1. O5 P1 Sb1 (space group C2/c, #15), for T = 300 K: r²SCAN lattice thermal conductivity within one 100 nm grain (a) 4.5 W/(m K), lattice thermal conductivity within one 100 nm grain (b) 3.8 W/(m K), lattice thermal conductivity within one 100 nm grain (c) 6.1 W/(m K)
2. Au2 Ca1 O16 S4 (space group C2/m, #12), for T = 600 K: r²SCAN lattice thermal conductivity within one 100 nm grain (a) 0.70 W/(m K), lattice thermal conductivity within one 100 nm grain (b) 2.2 W/(m K), lattice thermal conductivity within one 100 nm grain (c) 0.80 W/(m K)
3. Ag1 Ga1 Ge1 O4 (space group I-4, #82), for T = 300 K: r²SCAN lattice thermal conductivity within one 100 nm grain (a) 2.0 W/(m K), lattice thermal conductivity within one 100 nm grain (b) 2.0 W/(m K), lattice thermal conductivity within one 100 nm grain (c) 1.5 W/(m K)
4. As2 Ba1 Ca2 (space group P-3m1, #164), for T = 300 K: r²SCAN+rVV10 lattice thermal conductivity within one 100 nm grain (a) 2.5 W/(m K), lattice thermal conductivity within one 100 nm grain (b) 2.5 W/(m K), lattice thermal conductivity within one 100 nm grain (c) 1.8 W/(m K)
5. O8 P1 V1 Y2 (space group I-4m2, #119), for T = 600 K: r²SCAN lattice thermal conductivity within one 100 nm grain (a) 3.2 W/(m K), lattice thermal conductivity within one 100 nm grain (b) 3.2 W/(m K), lattice thermal conductivity within one 100 nm grain (c) 4.6 W/(m K)
6. Co3 F6 O6 Sb4 (space group R3, #146), for T = 300 K: r²SCAN+U lattice thermal conductivity within one 100 nm grain (a) 1.2 W/(m K), lattice thermal conductivity within one 100 nm grain (b) 1.2 W/(m K), lattice thermal conductivity within one 100 nm grain (c) 1.3 W/(m K)
7. Co3 Mg2 O8 (space group P-1, #2), for T = 600 K: r²SCAN+U lattice thermal conductivity within one 100 nm grain (a) 7.4 W/(m K), lattice thermal conductivity within one 100 nm grain (b) 7.9 W/(m K), lattice thermal conductivity within one 100 nm grain (c) 5.3 W/(m K)
8. Ga3 O14 Sb1 Si2 Sr3 (space group P321, #150), for T = 300 K: r²SCAN lattice thermal conductivity within one 100 nm grain (a) 1.4 W/(m K), lattice thermal conductivity within one 100 nm grain (b) 1.4 W/(m K), lattice thermal conductivity within one 100 nm grain (c) 2.4 W/(m K)
9. Ag2 Nb4 O11 (space group Cc, #9), for T = 300 K: r²SCAN lattice thermal conductivity within one 100 nm grain (a) 1.2 W/(m K), lattice thermal conductivity within one 100 nm grain (b) 1.5 W/(m K), lattice thermal conductivity within one 100 nm grain (c) 1.6 W/(m K)
10. X2-Er2SiO5 (space group C2/c), at 300 K: r²SCAN lattice thermal conductivity within one 100 nm grain (a) 2.3 W/(m K), lattice thermal conductivity within one 100 nm grain (b) 2.8 W/(m K), lattice thermal conductivity within one 100 nm grain (c) 2.4 W/(m K)
11. Ga2V2O7 (space group C2/c), at 300 K: r²SCAN+U lattice thermal conductivity within one 100 nm grain (a) 2.8 W/(m K), lattice thermal conductivity within one 100 nm grain (b) 2.5 W/(m K), lattice thermal conductivity within one 100 nm grain (c) 2.7 W/(m K)
12. Al1 Ba1 H5 (space group Pna21, #33), for T = 300 K: r²SCAN lattice thermal conductivity within one 100 nm grain (a) 1.7 W/(m K), lattice thermal conductivity within one 100 nm grain (b) 1.6 W/(m K), lattice thermal conductivity within one 100 nm grain (c) 2.1 W/(m K)